Task: estimate the DFT (PBEsol) result for wurtzite AlN with In on 8.33% of the cation sites ((0001) film at +1% biaxial strain, one quasi-random Al44In4N48 cell, uniform polarization reversal through the layered hexagonal structure) (remark: not checked against measurements).
Answer: switching barrier 363.0 meV per formula unit, energy of the reversed state relative to the start, with the dopants left in place 0.0 meV per formula unit and spontaneous polarization (half the charge switched along c) 126.9 μC/cm²

Q: What does DFT (r2SCAN) give for In,Nb-codoped polar orthorhombic ZrO2 (Pca2₁) with 6.25% In and 6.25% Nb on the cation sites (stress-free, one Zr28In2Nb2O64 SQS, most favourable unconstrained ferroelectric reversal path identified in a cell of 32 f.u.) (remark: not checked against measurements; its saddle is one of uniform reversal)?
A: The switching barrier is 33.8 meV per formula unit.

Task: estimate the HSE06 on r²SCAN+rVV10 geometries result for polar orthorhombic Hf0.5Zr0.5O2 (space group 29) with cation-site Yb at 12.5% and compensating O vacancies on 3.12% of the O sublattice (stress-free, one SQS (Hf14Zr14Yb4O62), homogeneous switching, polar layers become spacers and spacers become polar) (remark: not checked against measurements).
Answer: switching barrier 38.0 meV per formula unit

Q: What does DFT (PBEsol) give for w-AlN:(Zn,O) with Zn substituting 2.08% of cations and O substituting 2.08% of anions (stress-free, one Al47ZnN47O SQS, most favourable unconstrained ferroelectric reversal path identified in a cell of 48 f.u.) (remark: not checked against measurements)?
A: The switching barrier is 89.6 meV per formula unit.